SrAuIn2Ge (space group I4mm, tetragonal) by r2SCAN meta-GGA => bulk modulus 60 GPa
Ba2In5Ge3 (space group P-4m2, tetragonal) by r2SCAN meta-GGA => bulk modulus 45 GPa
cryolite-type Na3CrF6 by r2SCAN+U => bulk modulus 54 GPa
Ba5Re3O15Br (space group P6_3cm, hexagonal) by r2SCAN meta-GGA => bulk modulus 58 GPa
LaGaAl (space group P-6m2, hexagonal) by r2SCAN meta-GGA => bulk modulus 69 GPa
Y8CuSe4S3 (space group R-3m, rhombohedral) by r2SCAN meta-GGA => bulk modulus 80 GPa
Sr2Ag3 (space group Immm) by r2SCAN meta-GGA => bulk modulus 41 GPa
ScGe (space group Cmcm, orthorhombic) by r2SCAN meta-GGA => bulk modulus 95 GPa
Sr3Cu2O4Cl2 (space group I4/mmm) by r2SCAN meta-GGA => bulk modulus 71 GPa
PdPtSn (space group P2_1/m, monoclinic) by r2SCAN meta-GGA => bulk modulus 141 GPa
Sc3BiSb2 (space group Immm, orthorhombic) by r2SCAN+rVV10 => bulk modulus 70 GPa
Y4CuIn3 (space group P4/mmm, tetragonal) by r2SCAN meta-GGA => bulk modulus 65 GPa